Formula & Symmetry & System & Functional & Remark & Result \\
\hline
gas-phase dissociative electron attachment e⁻ + Y(NH2)(NMe2)2 → Y(NH2)(NMe2)⁻ + NMe2 & - & - & r²SCAN-D4//ωB97X-D3(BJ) & not checked against measurements & thermodynamic energy threshold E$_{thr}$ at 0 K 2.76 eV \\
CH3CHOH adsorbed on Ir(111) precovered with 1.9 (EtCp) per nm² & - & 1.61 nm² cell & rev-vdW-DF2 & this method missed its lab check on clean surfaces & formation energy (gas-phase references: CH$_4$, H$_2$O, H$_2$) 1.31 eV \\
ZrN & Fm-3m & under hydrostatic tension & r2SCAN meta-GGA & past the first instability in r2SCAN & shortest Zr–N bond length at peak stress among bonds present in the unstrained crystal 2.66 Å; maximum Zr–N bond length at peak stress (bonds as defined in the unstrained crystal) 2.66 Å \\
amorphous In-Ga-Zn-O (In:Ga:Zn = 2:1:2) & - & O atom (bonded to 2 In, 1 Ga and 1 Zn; 2.79 Å from the defect) at an O vacancy holding two H (charge 0; as two H on metals; the missing O was bonded to 2 In and 1 Zn; nearest metals Zn at 2.0 Å, In at 2.1 Å, Zn at 2.9 Å, In at 3.1 Å and Zn at 3.4 Å) & r2SCAN meta-GGA & such values missed their lab check; a learned potential made the glass; includes a lasting rearrangement of the glass & C_Q (e²qQ/h) of ¹⁷O -2.12 MHz; η$_Q$ 0.26 \\
PtSi & Pnma & MnP prototype, b < a < c setting, [010] tensile loading, other stresses relaxed to zero & r2SCAN meta-GGA & not checked against measurements; in r2SCAN the structure is unstable, or nearly so, even before it's strained; earlier instabilities weren't tested & ε$_{eng}$ at peak tensile stress 15 % \\
reaction AlH$_3$(N(CH$_3$)$_3$)* → AlH$_3$* + N(CH$_3$)$_3$* on Mo(110) precovered with 5.3 Br per nm² & - & slab area 1.12 × 10⁻¹⁴ cm² per cell & rev-vdW-DF2 & this method missed its lab check on clean surfaces' barriers; the layer rearranges into a higher form than its reference, and a lower one may exist; the clean surface was searched harder than the layer; only an estimate, as no saddle converged & coverage-induced shift of the transition-state energy from its clean-surface value, both relative to the gas phase 1.03 eV \\
zinc-blende GaP & F-43m & O on P's site next to Zn on Ga's site, charge -1, spin 1/2, about Cs symmetry, nucleus: Ga with 4 P at 2.36 to 2.37 Å, 3.94 Å from the atom with the most spin & DD-PBE0 on HSE06 geometries & this charge is never the stable one & ∫(ρ↑ − ρ↓) dV over the atom's Voronoi cell 0.022 electrons \\
Ru & P6$_3$/mmc & ordered Pb-for-Ru substitution (1 per 16 Ru sites), neutral Ru$_{15}$Pb supercell, space group P-6m2 & DFT (PBEsol) & - & lattice constant a$_{avg}$ expressed for the parent unit cell 2.722 Å; average lattice constant ⟨c⟩ in terms of the host cell 4.316 Å \\
ZrO$_2$/SiO$_2$ (IL)/Si(001) & - & O atom (bonded to 1 H at 0.99 Å and 2 Si at 1.79 to 1.80 Å; bonded to the added H; at the Si/SiO2 interface at the channel's upper face) at interstitial H (charge +1; 1.0 Å into the amorphous SiO2 from the Si/SiO2 interface at the channel's upper face) in a stack & r²SCAN ΔSCF on HSE06 geometries & atoms' shifts narrowly missed their lab check; one small model of the interface & O 1s binding energy shift with respect to the average peak position within the amorphous SiO$_2$ on top of the channel without the defect 1.80 eV \\
gas-phase proton-transfer reaction Sn(CH$_3$)$_4$ + HCl → Sn(CH$_3$)$_3$Cl + CH$_4$ & - & - & transition-state theory with Eckart tunneling on r²SCAN-D4//ωB97X-D3(BJ) & the same calculation in ωB97M-V missed its lab check on rates & base-10 logarithm of the limiting high-pressure rate constant k$_∞$ in cm³ molecule⁻¹ s⁻¹ at 100 °C -21.7; base-10 logarithm of the limiting high-pressure rate constant k$_∞$ in cm³ molecule⁻¹ s⁻¹ at 200 °C -19.8; base-10 logarithm of the limiting high-pressure rate constant k$_∞$ in cm³ molecule⁻¹ s⁻¹ at 300 °C -18.5; base-10 logarithm of the limiting high-pressure rate constant k$_∞$ in cm³ molecule⁻¹ s⁻¹ at 400 °C -17.6 \\
amorphous In-Ga-Zn-O (In:Ga:Zn = 3:1:1) & - & Zn atom (bonded to 4 O at 1.88 to 2.13 Å), defect-free, melt-quenched sample 8 & r2SCAN meta-GGA & such values missed their lab check; a learned potential made the glass; the sign means little, as η is near 1 & electric quadrupole interaction constant C_Q(⁶⁷Zn) 26.7 MHz; η$_Q$ 0.91 \\
clean m-ZrO$_2$(-111) & - & I atom (bonded to Zr of the surface) of intact adsorbed SiH2I2, coverage = 0.75/nm2 & r²SCAN on r²SCAN+rVV10 geometries & partly dissociated, with a bond stretched by over 18%; at best metastable, as a reacted form is lower & atoms-in-molecules (AIM) charge on I in the ground state -0.60 e; QTAIM charge of I in the presence of the core hole, including the hole's charge 0.07 e; gain in QTAIM electron population of the adsorbate due to the core hole (exaggerates the charge transfer) 0.25 \\
amorphous In-Ga-Zn-O (In:Ga:Zn = 3:2:1) & - & Ga atom (neighbours O at 1.85, 1.88 and 1.89 Å; H at 1.64 Å; nearest metal Zn at 3.03 Å; 1.64 Å from the defect) at an O vacancy holding one H (charge +1; as H on metal; the missing O was bonded to 1 Ga and 3 Zn; nearest metals Ga at 1.8 Å, Zn at 2.1 Å, Zn at 2.4 Å, Zn at 2.5 Å and In at 3.2 Å) & HSE06 ΔSCF on r²SCAN geometries & not checked against measurements; a learned potential made the glass; without the cell's charged background, about 0.2 eV higher per unit of positive charge & core-electron binding energy shift ΔCEBE of Ga 2p from the Ga mean in the defect-free film 0.12 eV \\
elementary step *SiF$_2$I$_2$ → *SiF$_2$I + *I on the Si/Ti-terminated (131) facet of TiSi$_2$ (C54 structure, a < b < c) & - & - & harmonic transition-state theory on rev-vdW-DF2 & this method missed its lab check on barriers; it probably has a faster way to split; no saddle, as the path falls straight to the products; a reactant or product has no intact minimum & log10(k$_{rev}$/s⁻¹) at 300 °C, per site at unit coverages 1.5 \\
the first transition state in the aqueous cleavage of the W-O bond of WO2(OH)-OWO2OH (a cluster model of WO3) by F⁻ & - & 4 further explicit waters, etchant at 1 mol/L, a path on which the metal first binds the new group; at this point: W-F forms and H transfer & B3LYP-D4/C-PCM & - & internuclear distance of the scissile W–O bond to the leaving group 1.912 Å; magnitude of the imaginary wavenumber 120 cm⁻¹; r(W–F, forming) 2.465 Å; angle θ between the incipient bond and the bond to the leaving group (LG) 73 ° \\
InGaZnO$_4$ & P2/m & defect pair of F replacing O and F in an interstitial position, ordered cation arrangement, O site bonded to 2 Ga and 2 Zn at 1.99 Å on average, net magnetization 1 μB (q = +1), 0 μB (q = 0) & DD-r²SCAN & from an extrapolated curve; such barriers missed their lab check, and real ones can be far lower & E$_b$ (Marcus), electron capture, q = +1 0.42 eV; ΔE$_b$ for hole capture, q = 0 (classical, from potential energy curves along the configuration coordinate) 0.00 eV; Marcus hole-capture barrier, q = 0 0.03 eV \\